## indium gallium oxide (amorphous, 3 In per 1 Ga), In atom (neighbours O at 2.05, 2.10, 2.11, 2.11 and 2.18 Å; nearest metal In at 3.20 Å; 2.25 Å from the defect) at an O vacancy (charge +2; the missing O was bonded to 1 In and 2 Ga; nearest metals Ga at 2.0 Å, Ga at 2.1 Å, In at 2.2 Å, Ga at 3.2 Å and In at 3.2 Å)
r2SCAN ΔSCF results
remark: not checked against measurements; a learned potential made the glass; without the cell's charged background, about 0.2 eV higher per unit of positive charge
XPS chemical shift ΔEb of the In 3d level relative to its mean in the defect-free film: -0.18 eV

## rocksalt magnesium oxide, vacancy on the O sublattice, charge +1, spin 1/2, about Oh symmetry, nucleus: O with 6 Mg at 2.09 to 2.11 Å, 4.65 Å from the atom with the most spin, mean of 12 alike
r2SCAN on HSE06 geometries results
nuclear quadrupole coupling constant of ¹⁷O: -0.07 MHz
Voronoi spin population of the atom: 0.001 electrons